DFT results

formula & functional & result \\
\hline
insertion Ta(CH3)3Cl2(g) + SiCl2(g) → Ta(SiCl3)(CH3)3Cl(g) & ωB97X-D3(BJ) & Hirshfeld charge at the Ta center of the product 0.65 e; Hirshfeld charge at the Si center of the product 0.18 e \\
gas-phase oxidative addition TaHCp2 + NH3 → TaH2(NH2)Cp2 & ωB97X-D3(BJ) & Hirshfeld charge at the Ta center of the product 0.39 e \\